At the CCSD(T) with measured sublimation enthalpies and rev-vdW-DF2's formation energy of the solid level, the reaction TiF4(g) + 37/12 SiH3CH3(g) → TiSi2(s) + 1/3 SiF3CH3(g) + 3/4 SiF4(g) + 13/4 H2(g) + 11/4 CH4(g) shows a Δ_rH(298 K) of -3.28 eV.

According to DFT (r2SCAN), Nb_i in amorphous Zr₄₁Si₁₁N₄₈ (relaxed from the largest voids, mean over sites) (remark: this method missed its lab check; a learned potential made the glass; some hops end in hardly any well; the glass settled further at some sites; single hops understate the barrier to diffusion) has a lowest barrier for a single hop of 1.17 eV.